In experiments on MgGeO3 (ilmenite, R-3), the density is 4.97 g/cm³. rev-vdW-DF2 predicts that MgGeO3 (P21/m) has a density of 3.931 g cm⁻³, a mean nearest-neighbor separation of 1.807 angstrom, a unit-cell parameter a of 5.581 angstrom, a length of lattice vector b of 3.004 angstrom, a c lattice constant of 7.389 angstrom and an angle β between the conventional lattice vectors a and c of 98.73 °.
PBEsol gives Li2SrSnTe3Se (Cm) a bulk modulus B0 of 27 GPa.
r²SCAN+D3(BJ) predicts that Bi3SbS4Te2 (Cm) has a V/N of 28 Å³/atom.
HSE06 predicts that the Ni-Al compound Ni4Al (I4/m) has a theoretical bandgap of 0.0 eV.